Simulation summary

monoclinic Cr2Cu5Ga3 [P21/m, no. 11] was studied in DFT (r2SCAN), where its net magnetic moment μ equals 0.03 μB per atom.

triclinic VMoS4F [P1, no. 1] was studied in r²SCAN+rVV10, where its formation energy from the elements equals -1.30 eV atom⁻¹.

Within hybrid DFT (HSE06), Ga2GeTe3 [R3m] is found to have a calculated band gap E_g of 0.36 eV.

monoclinic SrMn(CO3)2 [P21/m, no. 11] was studied in r²SCAN+U, where its density ρ equals 3.79 g/cc and its energy relative to competing phases equals 45 meV atom⁻¹.